At the DFT-HSE06 level, V2Pd (P4/nmm) (at 2 GPa) (remark: doubtful: the k-mesh, or the interpolation on it, may be too coarse; without LO-TO splitting) shows a top optical phonon of 357 cm⁻¹.
At the DFT-r2SCAN level, Sn₄CGe₃ (#156) (remark: without LO-TO splitting) shows a top optical phonon of 534 cm⁻¹.
At the DFT-r2SCAN level, Sr2Cu2MgO2Se2 (I4/mmm) (remark: without LO-TO splitting) shows a top optical phonon of 549 cm⁻¹.
At the DFT-PBEsol level, Sr2Fe2OSe2F2 (I4/mmm) (at 8 GPa) (remark: without LO-TO splitting) shows a top optical phonon of 512 cm⁻¹.
According to DFT-PBEsol, ordered Hf₀.₅Ti₀.₅In₀.₅Al₀.₅ (#99) (remark: without LO-TO splitting) has a top optical phonon of 316 cm⁻¹.
At the DFT-PBEsol level, ordered Si₀.₅Ge₀.₁₂₅Sn₀.₃₇₅ (#146) (remark: without LO-TO splitting) shows a top optical phonon of 351 cm⁻¹.
At the PET-OMAD-S (machine-learned potential) level, Ga3Al2As4Sb (R3m) (remark: without LO-TO splitting) shows a top optical phonon of 359 cm⁻¹.
At the DFT-r2SCAN level, CuAlSnSe4 (I-4) (-1% biaxial strain in the (001) plane) (remark: without LO-TO splitting) shows a top optical phonon of 354 cm⁻¹.
According to rVV10, ordered InSe₀.₂₅S₀.₇₅ (#8) (-1% isotropic strain within the (100) plane) (remark: without LO-TO splitting) has a top optical phonon of 289 cm⁻¹.
At the PET-OMat-S (machine-learned potential) level, Cs₂BaCl₄ (#139) (remark: without LO-TO splitting) shows a top optical phonon of 214 cm⁻¹.
According to BEEF-vdW, NbCu3 (P4/mmm) (remark: without LO-TO splitting) has a top optical phonon of 232 cm⁻¹.
According to LDA+SOC, CaMgSbH (#129) (remark: without LO-TO splitting) has a top optical phonon of 815 cm⁻¹.